DFT results

According to DFT-r2SCAN, monoclinic Mg4ZnO5 [C2/m] has a calculated hydrostatic band-gap deformation potential (∂Eg/∂ ln V) of -7.84 eV, a pressure coefficient of the energy gap (dE_g/dp) of 45.7 meV per GPa and a calculated direct-gap volume deformation potential aV of -8.13 eV.
According to r2SCAN+U, Mg4VO5 [I4/m] has a calculated hydrostatic band-gap deformation potential (∂Eg/∂ ln V) of -6.52 eV, a pressure coefficient of the energy gap (dE_g/dp) of 38.2 meV per GPa, a calculated direct-gap volume deformation potential aV of -6.55 eV and a magnetic moment enhancement for a volume increase of 1% of 0.09 %.
According to DFT-r2SCAN, wurtz-stannite Cu2MgSiSe4 has a calculated hydrostatic band-gap deformation potential (∂Eg/∂ ln V) of -4.70 eV, a pressure coefficient of the energy gap (dE_g/dp) of 72.1 meV per GPa and a calculated direct-gap volume deformation potential aV of -4.70 eV.
According to DFT-r2SCAN, scheelite-type YAsO4 has a calculated hydrostatic band-gap deformation potential (∂Eg/∂ ln V) of -6.09 eV, a pressure coefficient of the energy gap (dE_g/dp) of 38.6 meV per GPa and a calculated direct-gap volume deformation potential aV of -6.09 eV.